Computed values

Task: estimate the PBEsol+SOC result for ZrScRu2Co4C2 [I4/mmm].
Answer: density of states within about 0.4 eV of the Fermi level 0.564 states/eV per atom, largest spin moment on one atom 0.278 μB and largest orbital moment on one atom, in size 0.002 μB

Task: estimate the PBEsol result for orthorhombic Ga2PtHf [Cmcm, orthorhombic].
Answer: density of states within about 0.4 eV of the Fermi level 0.366 states/eV per atom, shear modulus (Hill average) 60.72 GPa, Young's modulus (Hill average) 161.9 GPa, highest zone-centre vibration of the computed cell 251.2 cm⁻¹, Poisson's ratio (Hill average) 0.333 and longitudinal speed of sound in a polycrystal 4.316 km/s

Q: What does PBEsol give for rhombohedral RuSi [R-3m, rhombohedral]?
A: The density of states within about 0.4 eV of the Fermi level is 0.152 states/eV per atom, the shear modulus (Hill average) is 119.7 GPa, the Young's modulus (Hill average) is 313.9 GPa, the elastic constant C11 is 429.4 GPa, the elastic constant C12 is 186.4 GPa and the elastic constant C13 is 217.7 GPa.

Q: What does r2SCAN give for trigonal Nb6CN2 [P-31m, trigonal]?
A: The density of states within about 0.4 eV of the Fermi level is 0.350 states/eV per atom, the highest zone-centre vibration of the computed cell is 641.5 cm⁻¹ and the energy of mixing from Nb2N and Nb2C in the P-31m structure is -8.282 meV/atom.

Task: estimate the r²SCAN+SOC result for monoclinic In6Zn3Hf2La [C2/m, monoclinic].
Answer: density of states within about 0.4 eV of the Fermi level 0.330 states/eV per atom

Task: estimate the BEEF-vdW result for Rh2In3Sn [Fmm2].
Answer: density of states within about 0.4 eV of the Fermi level 0.490 states/eV per atom

Task: estimate the PBEsol result for tetragonal CuPt2Pd [P4/mmm, tetragonal] (remark: doubtful).
Answer: density of states within about 0.4 eV of the Fermi level 0.939 states/eV per atom and energy of mixing from Pd3Cu and Pt3Cu in the Pm-3m structure -1.367 meV/atom

Task: estimate the SCAN+rVV10 result for tetragonal ordered WRu3Al1.5Ga0.5 [I4mm, tetragonal].
Answer: density of states within about 0.4 eV of the Fermi level 0.491 states/eV per atom

Q: What does r2SCAN give for tetragonal Mn4Pd3Pt [I4/mmm, tetragonal]?
A: The density of states within about 0.4 eV of the Fermi level is 0.331 states/eV per atom and the largest spin moment on one atom is 4.210 μB.

Task: estimate the LDA result for Nb8AsP7 [Cmm2] (at 6 GPa).
Answer: density of states within about 0.4 eV of the Fermi level 0.266 states/eV per atom

Q: What does BEEF-vdW give for orthorhombic ordered WSi0.75Ge1.25 [Imm2, orthorhombic]?
A: The density of states within about 0.4 eV of the Fermi level is 0.231 states/eV per atom.

Q: What does PBEsol give for Ag10SiGe [Imm2]?
A: The density of states within about 0.4 eV of the Fermi level is 0.325 states/eV per atom, the highest zone-centre vibration of the computed cell is 189.8 cm⁻¹ and the energy of mixing from Ag5Si and Ag5Ge in the P-62m structure is 0.627 meV/atom.